DFT results

crystal  space group  theory  lowest optical phonon at the zone centre (negative if imaginary) [cm⁻¹]
Sn2PtS6  P-3m1  r²SCAN+rVV10  23.60
monoclinic MgCd$_3$OTe$_3$  Pm  MACE-MPA-0 (machine-learned potential)  -72.31